RPBE//r²SCAN+rVV10 run on m-ZrO2(-111) with 4.5 bridging OH nm⁻², after Cl substitution of 1.5 OH nm⁻², in-plane supercell area: 1.33 nm2 finished: modification-induced vacuum level shift, measured against the potential deep inside the slab = 0.58 eV
PBE0-D3(BJ)//ωB97X-D3(BJ) (ωB97X-V for some structures) run on the gas-phase reaction Ru(cymene) + Si(OH)(NH2)3 → RuH(OSi(NH2)3)(cymene), second reactant: a molecular model of a silanol on nitride; surface modeled: silicon nitride; cymene: p-cymene (remark: not checked against measurements; another of the model's groups binds in the highest saddle, which may lie too low) finished: enthalpic barrier at 298 K from infinitely separated reactants along the triplet reaction path = -20.2 kJ mol⁻¹
r²SCAN molecular dynamics run on bare W(100), one impact of a neutral 25 eV He atom, incident along the normal, on a line that passes 0.77 Å from W at the top and 1.23 Å from W 1.5 Å below the top, slab at 0 K, depths below the host's highest atom, negative above it (remark: one trajectory, not a mean) finished: E_kin,slab(t = 12.6 fs) = 0.74 eV, E_kin,slab(t = 14.6 fs) = 0.77 eV, E_kin,slab(t = 18.5 fs) = 1.15 eV, E_kin,slab(t = 20.1 fs) = 2.16 eV, E_kin,slab(t = 27.5 fs) = 3.06 eV, E_kin,slab(t = 31.7 fs) = 3.07 eV
r²SCAN on r²SCAN+rVV10 geometries run on clean RuAl(110), surface Ru atom (bonded to H, 6 Al and 4 Ru; level with the adsorbate-free surface's top heavy atom) beside intact adsorbed SiH3(NiPr2), adsorption density 1.00 nm⁻² (remark: at best metastable, as a reacted form is lower) finished: Bader atomic charge q(Ru) in the electronic ground state = -1.72 e, net Bader charge of the core-ionized ruthenium atom, core-hole charge included = -1.54 e